DFT results

(11-20)-oriented B2AlAsSb2 surface (P3m1, no. 156), 5.7 Å slab; DFT-r2SCAN (remark: doubtful: it includes the strain energy of another functional's geometry); γ_surf 1.0 J m-2
α-quartz GeO2 (P3221), (0001) surface, 7.7 Å film; DFT-PBE; γ_surf 0.8 J m-2
(110)-oriented VAu4 surface (I4/m, no. 87), 13.8 Å slab; SevenNet-l3i5 (machine-learned potential); γ_surf 0.8 J m-2
PtCu5 (Cmmm), (010) surface, 10.8 Å film; DFT-PBEsol; γ_surf 1.9 J m-2